Relaxed structures from a DFT study of SiH3SiH2 adsorbed on Rh(211) precovered with 5.6 Cl per nm²

They can include metastable forms and reference structures, such as a clean host or a free molecule. Learned potentials proposed many of the starting structures, and made any amorphous part.

A slab (Cl6H5Rh72Si2), relaxed in rev-vdW-DF2 with the first 36 atoms held:
85
Lattice="10.4379 0 0 -2.0876 10.227 0 0 0 25" pbc="T T F"
Rh 9.394 0.852 6
Rh 7.307 2.557 6
Rh 5.219 4.261 6
Rh 3.131 5.966 6
Rh 1.044 7.67 6
Rh -1.044 9.375 6
Rh 3.479 0 6.778
Rh 1.392 1.704 6.778
Rh -0.696 3.409 6.778
Rh 7.654 5.114 6.778
Rh 5.567 6.818 6.778
Rh 3.479 8.523 6.778
Rh 5.915 0.852 7.556
Rh 3.827 2.557 7.556
Rh 1.74 4.261 7.556
Rh -0.348 5.966 7.556
Rh 8.002 7.67 7.556
Rh 5.915 9.375 7.556
Rh 0 0 8.334
Rh 8.35 1.704 8.334
Rh 6.263 3.409 8.334
Rh 4.175 5.114 8.334
Rh 2.088 6.818 8.334
Rh 0 8.523 8.334
Rh 2.436 0.852 9.112
Rh 0.348 2.557 9.112
Rh 8.698 4.261 9.112
Rh 6.611 5.966 9.112
Rh 4.523 7.67 9.112
Rh 2.436 9.375 9.112
Rh 6.959 0 9.89
Rh 4.871 1.704 9.89
Rh 2.783 3.409 9.89
Rh 0.696 5.114 9.89
Rh -1.392 6.818 9.89
Rh 6.959 8.523 9.89
Rh 5.211 4.25 10.633
Rh 3.13 5.957 10.634
Rh 1.034 7.668 10.644
Rh -1.047 9.363 10.64
Rh 9.375 0.846 10.659
Rh 7.304 2.538 10.66
Rh 1.371 1.688 11.398
Rh 7.646 5.099 11.395
Rh 5.558 6.798 11.449
Rh 3.48 8.484 11.403
Rh 3.445 0.013 11.456
Rh 9.727 3.392 11.46
Rh 5.906 0.851 12.215
Rh 3.803 2.553 12.211
Rh 1.749 4.268 12.188
Rh -0.346 5.974 12.206
Rh 8.002 7.675 12.192
Rh 5.927 9.376 12.195
Rh 6.254 3.413 12.967
Rh 4.183 5.09 12.994
Rh 2.082 6.79 12.995
Rh -0.027 8.5 13
Rh 8.35 10.211 12.972
Rh 8.363 1.732 13.078
Rh 0.351 2.57 13.708
Rh 8.718 4.274 13.715
Rh 6.568 5.923 13.707
Rh 4.535 7.648 13.74
Rh 2.436 9.354 13.732
Rh 2.411 0.776 13.871
H 2.579 7.735 14.421
Rh 4.941 1.799 14.5
Rh 2.861 3.504 14.485
Rh 0.7 5.173 14.469
Rh -1.301 6.851 14.495
Rh 6.955 8.532 14.482
Rh 4.817 10.168 14.524
Cl 8.306 1.604 15.473
Cl 7.631 5.093 15.729
Si 1.491 9.981 15.711
Cl 1.255 1.701 15.787
H 5.333 2.696 15.868
Cl 5.044 8.298 16.108
Cl 2.224 5.026 16.227
Cl 8.626 8.441 16.159
H 0.793 8.993 16.598
Si 4.696 1.474 16.89
H 5.894 1.051 17.672
H 3.802 2.321 17.733

A slab (Cl6H5Rh72Si2), relaxed in rev-vdW-DF2 with the first 36 atoms held:
85
Lattice="10.4379 0 0 -2.0876 10.227 0 0 0 25" pbc="T T F"
Rh 9.394 0.852 6
Rh 7.307 2.557 6
Rh 5.219 4.261 6
Rh 3.131 5.966 6
Rh 1.044 7.67 6
Rh -1.044 9.375 6
Rh 3.479 0 6.778
Rh 1.392 1.704 6.778
Rh -0.696 3.409 6.778
Rh 7.654 5.114 6.778
Rh 5.567 6.818 6.778
Rh 3.479 8.523 6.778
Rh 5.915 0.852 7.556
Rh 3.827 2.557 7.556
Rh 1.74 4.261 7.556
Rh -0.348 5.966 7.556
Rh 8.002 7.67 7.556
Rh 5.915 9.375 7.556
Rh 0 0 8.334
Rh 8.35 1.704 8.334
Rh 6.263 3.409 8.334
Rh 4.175 5.114 8.334
Rh 2.088 6.818 8.334
Rh 0 8.523 8.334
Rh 2.436 0.852 9.112
Rh 0.348 2.557 9.112
Rh 8.698 4.261 9.112
Rh 6.611 5.966 9.112
Rh 4.523 7.67 9.112
Rh 2.436 9.375 9.112
Rh 6.959 0 9.89
Rh 4.871 1.704 9.89
Rh 2.783 3.409 9.89
Rh 0.696 5.114 9.89
Rh -1.392 6.818 9.89
Rh 6.959 8.523 9.89
Rh 7.3 2.541 10.633
Rh 5.208 4.251 10.639
Rh 3.129 5.963 10.643
Rh 1.034 7.659 10.634
Rh 9.388 0.83 10.671
Rh -1.069 9.361 10.66
Rh 1.383 1.691 11.443
Rh 9.729 3.395 11.438
Rh 7.643 5.101 11.4
Rh 5.576 6.792 11.432
Rh 3.452 8.532 11.434
Rh 1.375 10.208 11.402
Rh 5.9 0.872 12.201
Rh 3.825 2.569 12.197
Rh 1.752 4.282 12.198
Rh -0.34 5.963 12.195
Rh 8.004 7.662 12.218
Rh 5.907 9.373 12.205
Rh 8.35 1.705 12.991
Rh 6.253 3.385 12.969
Rh 4.174 5.112 12.994
Rh 2.079 6.825 12.996
Rh -0.017 8.498 12.976
Rh 0.002 0.028 13.057
Rh 2.429 0.837 13.7
Rh 0.353 2.602 13.719
Rh 8.662 4.209 13.697
Rh 6.585 5.937 13.706
Rh 4.478 7.623 13.702
Rh 2.414 9.336 13.72
Rh 6.962 0.018 14.502
Rh 4.947 1.795 14.52
Rh 2.789 3.47 14.49
Rh 0.752 5.149 14.493
Rh -1.366 6.847 14.479
Rh 6.938 8.426 14.631
H 6.588 1.465 15.359
Cl -2.016 10.095 15.428
Cl 7.632 5.024 15.718
Cl 1.434 10.213 15.738
Si 4.978 8.209 15.932
Cl 0.801 3.21 16.049
Cl 0.334 6.824 16.127
Cl 4.442 3.467 16.162
H 6.706 7.834 16.166
Si 7.047 0.227 16.826
H 4.413 7.235 16.922
H 8.319 0.712 17.44
H 5.878 0.635 17.654

A slab (Cl6H5Rh72Si2), relaxed in rev-vdW-DF2 with the first 36 atoms held:
85
Lattice="10.4379 0 0 -2.0876 10.227 0 0 0 25" pbc="T T F"
Rh 9.394 0.852 6
Rh 7.307 2.557 6
Rh 5.219 4.261 6
Rh 3.131 5.966 6
Rh 1.044 7.67 6
Rh -1.044 9.375 6
Rh 3.479 0 6.778
Rh 1.392 1.704 6.778
Rh -0.696 3.409 6.778
Rh 7.654 5.114 6.778
Rh 5.567 6.818 6.778
Rh 3.479 8.523 6.778
Rh 5.915 0.852 7.556
Rh 3.827 2.557 7.556
Rh 1.74 4.261 7.556
Rh -0.348 5.966 7.556
Rh 8.002 7.67 7.556
Rh 5.915 9.375 7.556
Rh 0 0 8.334
Rh 8.35 1.704 8.334
Rh 6.263 3.409 8.334
Rh 4.175 5.114 8.334
Rh 2.088 6.818 8.334
Rh 0 8.523 8.334
Rh 2.436 0.852 9.112
Rh 0.348 2.557 9.112
Rh 8.698 4.261 9.112
Rh 6.611 5.966 9.112
Rh 4.523 7.67 9.112
Rh 2.436 9.375 9.112
Rh 6.959 0 9.89
Rh 4.871 1.704 9.89
Rh 2.783 3.409 9.89
Rh 0.696 5.114 9.89
Rh -1.392 6.818 9.89
Rh 6.959 8.523 9.89
Rh 9.387 0.845 10.639
Rh 7.298 2.553 10.644
Rh 1.041 7.657 10.644
Rh -1.051 9.367 10.64
Rh 5.211 4.24 10.655
Rh 3.109 5.952 10.659
Rh 1.384 1.694 11.42
Rh 9.728 3.396 11.416
Rh 7.632 5.108 11.421
Rh 5.571 6.817 11.385
Rh 3.48 8.498 11.421
Rh 1.377 10.209 11.409
Rh 5.899 0.845 12.202
Rh 3.829 2.552 12.238
Rh 1.735 4.256 12.235
Rh -0.364 5.96 12.221
Rh 8.02 7.667 12.215
Rh 5.918 9.383 12.201
Rh 4.191 5.133 12.948
Rh 8.349 1.687 12.968
Rh 6.247 3.429 13.035
Rh 2.114 6.803 13.044
Rh -0.017 8.521 12.952
Rh 8.326 10.208 12.975
Rh 8.686 4.259 13.711
Rh 6.603 5.965 13.701
Rh 4.54 7.673 13.684
Rh 2.425 9.366 13.711
Rh 2.434 0.789 13.777
Rh 0.274 2.518 13.791
Rh 6.971 0.007 14.444
Rh 4.861 1.65 14.497
Rh 0.664 5.065 14.48
Rh -1.347 6.835 14.545
Rh 6.956 8.634 14.488
Rh 2.876 3.525 14.566
H 2.069 0.215 15.327
H -0.204 1.971 15.336
Cl 6.974 3.582 15.328
Cl 1.98 7.615 15.326
Si 1.488 1.81 15.658
H 3.588 4.389 15.778
Cl 5.524 6.918 15.758
Cl 8.592 8.613 16.154
Cl 5.819 0.563 16.416
Cl -0.579 5.477 16.429
Si 2.736 3.287 16.925
H 3.83 2.646 17.704
H 1.95 4.227 17.768

A slab (Cl6H5Rh72Si2), relaxed in rev-vdW-DF2 with the first 36 atoms held:
85
Lattice="10.4379 0 0 -2.0876 10.227 0 0 0 25" pbc="T T F"
Rh 9.394 0.852 6
Rh 7.307 2.557 6
Rh 5.219 4.261 6
Rh 3.131 5.966 6
Rh 1.044 7.67 6
Rh -1.044 9.375 6
Rh 3.479 0 6.778
Rh 1.392 1.704 6.778
Rh -0.696 3.409 6.778
Rh 7.654 5.114 6.778
Rh 5.567 6.818 6.778
Rh 3.479 8.523 6.778
Rh 5.915 0.852 7.556
Rh 3.827 2.557 7.556
Rh 1.74 4.261 7.556
Rh -0.348 5.966 7.556
Rh 8.002 7.67 7.556
Rh 5.915 9.375 7.556
Rh 0 0 8.334
Rh 8.35 1.704 8.334
Rh 6.263 3.409 8.334
Rh 4.175 5.114 8.334
Rh 2.088 6.818 8.334
Rh 0 8.523 8.334
Rh 2.436 0.852 9.112
Rh 0.348 2.557 9.112
Rh 8.698 4.261 9.112
Rh 6.611 5.966 9.112
Rh 4.523 7.67 9.112
Rh 2.436 9.375 9.112
Rh 6.959 0 9.89
Rh 4.871 1.704 9.89
Rh 2.783 3.409 9.89
Rh 0.696 5.114 9.89
Rh -1.392 6.818 9.89
Rh 6.959 8.523 9.89
Rh 9.383 0.835 10.645
Rh 7.308 2.547 10.63
Rh 3.126 5.95 10.646
Rh 1.029 7.667 10.644
Rh 5.198 4.256 10.653
Rh -1.048 9.346 10.685
Rh 3.461 0.001 11.419
Rh 1.374 1.689 11.394
Rh 7.643 5.093 11.4
Rh 5.577 6.805 11.427
Rh 3.47 8.502 11.416
Rh 9.731 3.391 11.452
Rh 5.904 0.837 12.191
Rh 3.836 2.555 12.19
Rh 1.727 4.27 12.204
Rh -0.343 5.96 12.2
Rh 8.006 7.674 12.215
Rh 5.883 9.384 12.246
Rh 10.427 0.014 12.988
Rh 8.351 1.688 12.985
Rh 6.275 3.389 12.958
Rh 4.204 5.116 13.027
Rh 2.087 6.797 12.95
Rh -0.029 8.52 13.089
Rh 2.443 0.878 13.694
Rh 0.314 2.545 13.724
Rh 8.696 4.192 13.706
Rh 6.605 5.95 13.71
Rh 2.425 9.391 13.74
Rh 4.527 7.639 13.754
Rh 4.874 1.782 14.436
Rh 2.803 3.415 14.499
Rh 0.692 5.115 14.461
Rh 6.992 8.545 14.515
Rh 7.01 0.046 14.608
Rh 9.015 6.805 14.573
H 3.772 8.893 14.863
Cl 0.932 8.423 15.324
Cl 3.98 5.377 15.392
Cl 7.665 5.03 15.715
Cl 1.49 1.793 15.756
Cl 6.2 1.548 16.315
Si 8.381 8.235 16.358
Si 5.841 9.148 16.454
Cl 0.528 5.131 16.722
H -1.237 9.395 16.816
H 4.976 8.142 17.147
H 6.429 10.025 17.525
H 8.001 7.447 17.58

A slab (Cl6H5Rh72Si2), relaxed in rev-vdW-DF2 with the first 36 atoms held:
85
Lattice="10.4379 0 0 -2.0876 10.227 0 0 0 25" pbc="T T F"
Rh 9.394 0.852 6
Rh 7.307 2.557 6
Rh 5.219 4.261 6
Rh 3.131 5.966 6
Rh 1.044 7.67 6
Rh -1.044 9.375 6
Rh 3.479 0 6.778
Rh 1.392 1.704 6.778
Rh -0.696 3.409 6.778
Rh 7.654 5.114 6.778
Rh 5.567 6.818 6.778
Rh 3.479 8.523 6.778
Rh 5.915 0.852 7.556
Rh 3.827 2.557 7.556
Rh 1.74 4.261 7.556
Rh -0.348 5.966 7.556
Rh 8.002 7.67 7.556
Rh 5.915 9.375 7.556
Rh 0 0 8.334
Rh 8.35 1.704 8.334
Rh 6.263 3.409 8.334
Rh 4.175 5.114 8.334
Rh 2.088 6.818 8.334
Rh 0 8.523 8.334
Rh 2.436 0.852 9.112
Rh 0.348 2.557 9.112
Rh 8.698 4.261 9.112
Rh 6.611 5.966 9.112
Rh 4.523 7.67 9.112
Rh 2.436 9.375 9.112
Rh 6.959 0 9.89
Rh 4.871 1.704 9.89
Rh 2.783 3.409 9.89
Rh 0.696 5.114 9.89
Rh -1.392 6.818 9.89
Rh 6.959 8.523 9.89
Rh 9.383 0.84 10.642
Rh 7.291 2.548 10.64
Rh 1.035 7.658 10.635
Rh -1.047 9.373 10.643
Rh 5.202 4.253 10.671
Rh 3.123 5.938 10.664
Rh 1.359 1.714 11.424
Rh 9.732 3.395 11.401
Rh 7.647 5.103 11.438
Rh 5.556 6.808 11.443
Rh 3.466 8.506 11.4
Rh 1.405 10.201 11.43
Rh 5.916 0.85 12.213
Rh 3.826 2.55 12.2
Rh 1.738 4.258 12.225
Rh -0.35 5.973 12.198
Rh 8.018 7.687 12.201
Rh 5.928 9.377 12.201
Rh 10.435 0.002 12.997
Rh 8.317 1.689 12.977
Rh 6.269 3.414 12.998
Rh 2.067 6.795 12.978
Rh 0.003 8.509 12.991
Rh 4.208 5.129 13.056
Rh 2.382 0.786 13.689
Rh 0.334 2.526 13.707
Rh 8.657 4.216 13.702
Rh 6.657 5.984 13.726
Rh 4.514 7.667 13.703
Rh 2.4 9.353 13.716
Rh 6.982 0.082 14.489
Rh 4.927 1.683 14.486
Rh 0.729 5.136 14.484
Rh -1.362 6.873 14.495
Rh 7.014 8.553 14.5
Rh 2.714 3.362 14.635
Cl 4.087 5.117 15.432
Cl 9.696 3.384 15.72
Cl 3.455 8.579 15.74
Si 3.049 1.354 15.822
Cl 8.675 0.007 16.134
H 4.855 1.628 16.149
Cl 7.179 6.618 16.067
Cl 0.374 6.804 16.127
H 2.266 2.974 16.169
H -1.107 10.218 17.742
Si 2.429 0.326 17.844
H 1.17 9.327 18.005
H 2.671 1.277 18.968

A slab (Cl6Rh72), relaxed in rev-vdW-DF2 with the first 36 atoms held:
78
Lattice="10.4379 0 0 -2.0876 10.227 0 0 0 25" pbc="T T F"
Rh 9.394 0.852 6
Rh 7.307 2.557 6
Rh 5.219 4.261 6
Rh 3.131 5.966 6
Rh 1.044 7.67 6
Rh -1.044 9.375 6
Rh 3.479 0 6.778
Rh 1.392 1.704 6.778
Rh -0.696 3.409 6.778
Rh 7.654 5.114 6.778
Rh 5.567 6.818 6.778
Rh 3.479 8.523 6.778
Rh 5.915 0.852 7.556
Rh 3.827 2.557 7.556
Rh 1.74 4.261 7.556
Rh -0.348 5.966 7.556
Rh 8.002 7.67 7.556
Rh 5.915 9.375 7.556
Rh 0 0 8.334
Rh 8.35 1.704 8.334
Rh 6.263 3.409 8.334
Rh 4.175 5.114 8.334
Rh 2.088 6.818 8.334
Rh 0 8.523 8.334
Rh 2.436 0.852 9.112
Rh 0.348 2.557 9.112
Rh 8.698 4.261 9.112
Rh 6.611 5.966 9.112
Rh 4.523 7.67 9.112
Rh 2.436 9.375 9.112
Rh 6.959 0 9.89
Rh 4.871 1.704 9.89
Rh 2.783 3.409 9.89
Rh 0.696 5.114 9.89
Rh -1.392 6.818 9.89
Rh 6.959 8.523 9.89
Rh 9.388 0.845 10.644
Rh 7.297 2.542 10.647
Rh 5.21 4.248 10.642
Rh 3.126 5.96 10.645
Rh 1.033 7.659 10.642
Rh -1.056 9.363 10.647
Rh 7.648 5.097 11.399
Rh 5.566 6.79 11.428
Rh 3.452 8.516 11.428
Rh 1.377 10.218 11.4
Rh 1.378 1.682 11.452
Rh 9.723 3.391 11.452
Rh 5.916 0.852 12.212
Rh 3.826 2.566 12.197
Rh 1.748 4.271 12.204
Rh -0.339 5.967 12.197
Rh 8.002 7.671 12.212
Rh 5.919 9.38 12.188
Rh 8.348 1.703 13.013
Rh 6.249 3.387 12.99
Rh 4.17 5.112 13.004
Rh 2.087 6.813 13.004
Rh -0.019 8.505 12.99
Rh 8.349 10.224 13.013
Rh 2.402 0.808 13.71
Rh 0.343 2.55 13.725
Rh 8.661 4.219 13.71
Rh 6.569 5.968 13.707
Rh 4.502 7.644 13.685
Rh 2.445 9.335 13.707
Rh 6.964 0.001 14.454
Rh 4.961 1.724 14.489
Rh 2.789 3.451 14.495
Rh 0.736 5.127 14.495
Rh -1.391 6.909 14.489
Rh 6.958 8.528 14.453
Cl 7.614 5.142 15.707
Cl 1.429 10.193 15.707
Cl 0.789 3.098 16.018
Cl 4.512 3.365 16.122
Cl 0.307 6.798 16.121
Cl 6.094 9.594 16.354
